Within r2SCAN, SiBr₄ (I4̄3m) (under 1 GPa) is found to have a m_h* (harmonic average over directions) of 1.374 m0.
C₄O₂Se₄ (P2₁/c) (biaxial ε_∥ = +1.5%, (010) plane) was studied in EV93, where its m_h* (harmonic average over directions) equals 4.503 m0.
Within rVV10, C₃H₅NTe₂ (P1̄) (under 4 GPa) (remark: doubtful) is found to have a m_h* (harmonic average over directions) of 1.027 m0.
HgBe4SSe4 (R3m) was studied in r2SCAN, where its m_h* (harmonic average over directions) equals 0.501 m0.
C₅H₈Se₃ (C2/c) was studied in TASK, where its m_h* (harmonic average over directions) equals 2.929 m0.
Within r2SCAN-L, LiB₃S₅ (P1) is found to have a m_h* (harmonic average over directions) of 1.841 m0.
Within r2SCAN+D3(BJ)-ATM, AgSbS₁₆F₆ (C2/c) (under 1.5 GPa) (remark: doubtful) is found to have a m_h* (harmonic average over directions) of 2.476 m0.
Within BEEF-vdW, C₆Al₂Cl₁₀N₂S₄ (P1̄) (under 2 GPa) is found to have a m_h* (harmonic average over directions) of 3.373 m0.